When an O atom (bonded to 2 In and 1 Ga; 2.86 Å from the defect) at interstitial H (charge -1; as H on metal; nearest metals Ga at 1.6 Å, In at 2.1 Å, Ga at 3.0 Å, Ga at 3.1 Å and Ga at 3.4 Å) in amorphous In-Ga oxide (In:Ga = 2:1) is calculated with LAK on r2SCAN geometries (remark: such values missed their lab check; a learned potential made the glass; usually not the lowest form at this charge), the ¹⁷O quadrupole coupling C_Q (eQV_zz/h) is 4.94 MHz.